Simulation summary

an O vacancy near the interface of amorphous Al2O3 on SnO(001) (0.8 Å into the amorphous Al2O3 from interface 2, at a site bonded to 2 Al) was studied in HISS (remark: one site in one model; includes a wider rearrangement of the stack; not converged with the cell's size; a lower structure may be missing; the same calculation in HSE06 missed its lab check), where its (+2/0) charge transition level above the VBM of SnO equals 0.08 eV.